Ag2Pt3Se8 in C2/m
functional: r2SCAN
Fermi-level DOS including spin-orbit effects: 0.42 per eV per atom

Bi2FeNb4 in I4/mcm
functional: r2SCAN
Fermi-level DOS including spin-orbit effects: 0.43 per eV per atom